orthorhombic Cr2 F6 K1 in I2_12_12_1, #24
functional: r²SCAN+U
density: 2.74 g/cc
ΔE vs. competing phases: 107 meV per atom

Lu5Ni2Bi in I4/mcm
functional: DFT-r2SCAN
density: 10.83 g/cc
ΔE vs. competing phases: -10 meV per atom
cohesive energy (E_coh): 4.63 eV per atom
density of states at the Fermi energy: 0.90 per eV per atom

hexagonal Br1 Ir1 Se1 in P6_3mc, #186
functional: r²SCAN+D4
density: 8.45 g/cc
ΔE vs. competing phases: 44 meV per atom

cubic C6 Fe1 K2 N6 Ni1 in Fm-3m, #225
functional: DFT-r2SCAN
density: 2.21 g/cc
ΔE vs. competing phases: 86 meV per atom
cohesive energy (E_coh): 5.47 eV per atom

rhombohedral Eu2 Li1 N1 in R-3m, #166
functional: DFT-r2SCAN
density: 5.33 g/cc
ΔE vs. competing phases: 27 meV per atom
cohesive energy (E_coh): 3.34 eV per atom
density of states at the Fermi energy: 0.86 per eV per atom

Rb2PtAs2 in Cmcm
functional: DFT-r2SCAN
density: 5.18 g/cc
ΔE vs. competing phases: -13 meV per atom
cohesive energy (E_coh): 3.20 eV per atom

cubic Re3 Ta1 in Pm-3n, #223
functional: DFT-PBE
density: 19.20 g/cc
ΔE vs. competing phases: 303 meV per atom
cohesive energy (E_coh): 7.82 eV per atom
density of states at the Fermi energy: 0.91 per eV per atom
measured: Re3 Ta1 (I-43m): density = 19.3 g/cm³ (approximate)

monoclinic Be5 Mg1 P4 in P2/m, #10
functional: DFT-r2SCAN
density: 2.33 g/cc
cohesive energy (E_coh): 3.87 eV per atom